| Crystal | Symmetry | System | Theory | Remark | Result | observed |
|---|---|---|---|---|---|---|
| BaIn2Te4 | I422 | neutral Te_In center, simulation box of 28 atoms | HSE | doubtful | calculated widest gap near the Fermi level 0.515 eV; calculated gap between filled and empty levels 0.515 eV | - |
| Sr2CoO2Br2 | I4/mmm | P substituting for O, 1 in 10 | r²SCAN | doubtful: it includes the strain energy of another functional's geometry | substitution energy 4.99 eV | - |
| W2Sn2Te3S5 | P1 | - | HSE | doubtful: it includes the strain energy of another functional's geometry | formation energy -0.10 eV per atom | - |
| RbSb | P2_12_12_1 | (001) slab, 12.7 Å slab | HSE | - | mean distance to the nearest neighbour 3.257 Å; distance between the film's outermost nuclei 11.56 Å; shortest distance between two atoms 2.862 Å | - |
| In2NAs | Pmc2_1 | (110) slab, 16.9 Å slab | HSE | - | ionization potential 5.26 eV | - |
| CoC4N6 | Pnnm | Se substituting for N (next to 1 C), 1 in 24 | r2SCAN+rVV10 | doubtful: the cells may be in different spin or electronic states, so their differences needn't come from the stated change | calculated widest gap near the Fermi level 0.546 eV; calculated gap between filled and empty levels 0.546 eV | - |
| PtTeSe4 | - | Li substituting for Pt in a sheet, 25% Li | HSE | doubtful | work function 5.49 eV | - |
| Zn3GeTe2F6 | C2 | neutral O interstitial, 36-atom cell | HSE | - | largest shift of a host atom 1.308 Å | - |
| Ba2Au4AlGe3 | P-4m2 | Sr_Ba center, 12.5% Sr substitution | r2SCAN+SOC | - | density of states within about 0.4 eV of the Fermi level 0.415 states/eV per atom | - |
| ZrTe2 | C2/m | (010) slab, 3.9 Å slab | HSE | - | calculated smallest direct gap 1.114 eV | - |
| Au3Ag2In | P-6m2 | neutral V_In center, simulation box of 24 atoms | r2SCAN+SOC | doubtful | density of states within about 0.4 eV of the Fermi level 0.329 states/eV per atom | - |
| Y3PSb2 | I4/mmm | (100) surface, 6.3 Å film | GGA-PBEsol | - | work function 3.89 eV | - |
| HfTaSi | P4/nmm | (100) slab, 11.3 Å slab | SCAN+rVV10 | - | density of states within about 0.2 eV of the Fermi level 0.678 states/eV per atom | - |
| Ca2VO3 | Immm | neutral v_V center, simulation box of 36 atoms | r²SCAN | - | mean outward shift of the defect site's first shell of neighbours 0.268 Å; largest shift of a host atom 0.365 Å | - |
| Cu8Ge | I4/mmm | (100) slab, 15.3 Å slab | r²SCAN | - | mean distance to the nearest neighbour 2.485 Å; distance between the film's outermost nuclei 13.73 Å; shortest distance between two atoms 2.414 Å | - |
| SrPd2Sb | Pmmn | - | vdW-DF-C09 | - | density of states within about 0.4 eV of the Fermi level 0.441 states/eV per atom | - |
| Sn5Si2Ge7 | R3m | neutral H_i center, simulation box of 42 atoms | r2SCAN+D3(BJ)-ATM | - | density of states within about 0.4 eV of the Fermi level 0.127 states/eV per atom | - |
| In3Se4 | C2/m | - | SCAN+rVV10 | - | calculated band gap 0.00 eV | In3Se4 (phase not stated): optical gap = 0.55 eV (approximate, self-doped n-type) |
| AlB2P2As | I-4m2 | (100) slab, 6.9 Å slab | r²SCAN | - | work function 4.93 eV | - |
| Ba2SrFeO6 | I4/m | (100) slab, 8.8 Å slab | GGA-PBEsol | - | net magnetic moment 0.39 μB per atom | - |
| In2Ga2SSe3 | Pm | - | rev-vdW-DF2 | - | calculated band gap 0.46 eV | - |
| LiCd2AlSe4 | I-4 | Pb substituting for Al, 1 in 5 | vdW-DF | - | net spin moment of the cell 0.928 μB; largest spin moment on one atom 0.170 μB | - |
| CaPd2NiGa4 | R-3m | - | GGA-PBEsol | without LO-TO splitting | highest zone-center phonon frequency 206 cm⁻¹ | - |
| B19 VPt | - | - | r2SCAN+SOC | - | density of states within about 0.2 eV of the Fermi level 0.960 states/eV per atom; mean Fermi velocity 3.135 10⁵ m/s | - |